First-principles data

- CoSi (Pnma), (100) surface, 10.6 Å film: DFT (LDA) density of states within about 0.2 eV of the Fermi energy 0.858 states/eV per atom, spin polarization ratio near the Fermi energy -10.77 %, max. atomic spin moment ms 0.561 Bohr magnetons
- MgScAu₂, (110)-oriented slab, approximately 9 Å thick, with Zn on the outermost Au sites: mBEEF density of states within about 0.2 eV of the Fermi energy 0.647 states/eV per atom
- Sc₆Zr₂Ag, (101̄0)-oriented slab, around 15 Å in thickness, indices relative to the ordered structure's axes, outermost Sc exchanged for Hf: DFT-r2SCAN density of states within about 0.2 eV of the Fermi energy 1.420 states/eV per atom
- In₄AsSb₃(0 1 0) surface (No. 12), thickness t = 6.2 Å: DFT-HSE06 (remark: doubtful) density of states within about 0.2 eV of the Fermi energy 0.455 states/eV per atom